CuGaIrPd [F-43m] / optB88-vdW / formation energy -0.26 eV per atom
RhPt3 [Pm-3m] / GGA-PBEsol / formation energy -0.01 eV per atom
RhPt5 [C2/m] / BLYP / formation energy 0.00 eV per atom
GeSi$_{6}$Sn [Cm] / r2SCAN+SOC / formation energy 0.08 eV per atom
Pb5Ge2Si3 [Imm2] / rev-vdW-DF2 (remark: doubtful: it includes the strain energy of another functional's geometry) / formation energy 0.34 eV per atom
AgAuBi$_{2}$In$_{2}$ [F222] / vdW-DF-C09 / formation energy -0.01 eV per atom
Ge₄SSeTe₂ [R3m] / rev-vdW-DF2 / formation energy -0.08 eV per atom
Al$_{2}$GaTi [I4/mmm] / r²SCAN / formation energy -0.45 eV per atom
Cr$_{3}$Hf$_{2}$Pt [R-3m] / HSE / formation energy 0.24 eV per atom
AlPd$_{8}$ [I4/mmm] / PET-MAD-S 1.6 (machine-learned potential) / formation energy -0.32 eV per atom
Hg$_{2}$S$_{3}$SeSi [P1] / DFT-LDA (remark: doubtful: it includes the strain energy of another functional's geometry) / formation energy -0.44 eV per atom
niobium hemicarbide (Nb$_{2}$C) [P-3m1] / MACE-MPA-0 (machine-learned potential) / formation energy -0.53 eV per atom [lab value: Nb2C (phase not stated): formation enthalpy = -45.4 kcal/mol (298 K)]
FeCoS2 [P-4m2] / r2SCAN+rVV10 / formation energy -0.43 eV per atom
Al$_{4}$As$_{4}$Ga$_{3}$P$_{3}$ [R3m] / r2SCAN+rVV10 (remark: doubtful: it includes the strain energy of another functional's geometry) / formation energy -0.57 eV per atom
MgOY$_{3}$ [Pm-3m] / MACE-MPA-0 (machine-learned potential) / formation energy -1.26 eV per atom
In$_{2}$Ni$_{2}$Sr [I4/mmm] / r2SCAN+rVV10 / formation energy -0.22 eV per atom